First-principles data

reduced-density amorphous InGaZnO$_4$ (ρ = 5.24 g cm⁻³), Ga atom (bonded to 4 O at 1.80 to 1.87 Å), pristine, quenched model 3 | LAK on r2SCAN geometries (remark: such values missed their lab check; a learned potential made the glass) | ⁷¹Ga NMR quadrupolar coupling parameter C_Q: -15.6 MHz